r²SCAN run on amorphous InGaZnO4 (cooled at 270 K/ps), O atom (neighbours Ga at 1.83 Å (which has 4 O), In at 2.15 Å (6 O), In at 2.16 Å (5 O); 2.68 Å from the defect) at interstitial H (charge -1; as H on metal; nearest metals Zn at 1.7 Å, In at 1.9 Å, Zn at 2.6 Å, Ga at 2.8 Å and Ga at 3.0 Å) (remark: not checked against measurements; a learned potential made the glass; usually not the lowest form at this charge; without the cell's charged background, about 0.2 eV higher per unit of positive charge; with the core hole its sign may differ) finished: O 1s binding energy shift in the initial-state approximation, relative to the O mean in the pristine film = -0.50 eV, change in the atom's initial-state O 1s binding energy on introducing the defect = -0.87 eV